Calculated properties

We ran HSE06, with r2SCAN's spin-orbit correction on orthorhombic silicon diarsenide [Pbam, #55] and found that its computed cell absorber E_g is 1.50 eV.
We ran HSE06, with r2SCAN's spin-orbit correction on SbSe2 [C2/m] and found that its computed cell absorber E_g is 1.11 eV.
When Mg2Cd3TeS4 [P21, #4] (light: lamp, lifetime: 1, gap: HSE06, bands: semilocal) is calculated with HSE06, with r2SCAN's spin-orbit correction, the computed cell absorber E_g is 2.66 eV.
We ran HSE06, with r2SCAN's spin-orbit correction on platinum diphosphide [C2/c, #15] and found that its computed cell absorber E_g is 0.58 eV.
We ran HSE06, with r2SCAN's spin-orbit correction on stannite Cu2CdSiTe4 and found that its computed cell absorber E_g is 1.12 eV.
When AgPt2Se3 [P-3m1, #164] is calculated with HSE06, with r2SCAN's spin-orbit correction, the computed cell absorber E_g is 0.56 eV.
When Pt2SeS [P-4m2] is calculated with HSE06, with r2SCAN's spin-orbit correction, the computed cell absorber E_g is 1.35 eV.
We ran HSE06, with r2SCAN's spin-orbit correction and a shift set by hand on Sr2Sn [Pnma, #62] (light: 638, lifetime: 1, gap: HSE06, bands: semilocal, shift: -0.09) (remark: with an input set by hand) and found that its computed cell absorber E_g is 0.47 eV.
We ran HSE06, with r2SCAN's spin-orbit correction on Ag3SbTe3 [R-3, #148] and found that its computed cell absorber E_g is 0.86 eV.
We ran HSE06, with r2SCAN's spin-orbit correction on Ba3MoN4 [Pbca] (light: 405, lifetime: 1, gap: HSE06, bands: semilocal, electron mobility: 2, hole mobility: 2) (remark: with an input set by hand) and found that its computed cell absorber E_g is 2.80 eV.
We ran G₀W₀@r2SCAN, with r2SCAN's spin-orbit correction on ordered ZnSe0.2S0.8 [P3m1, #156] (light: 450, lifetime: 1, gap: G0W0, bands: semilocal) and found that its computed cell absorber E_g is 3.03 eV.
We ran HSE06, with r2SCAN's spin-orbit correction on Sr5Bi2Se2S6 [P-3m1, #164] and found that its computed cell absorber E_g is 0.80 eV.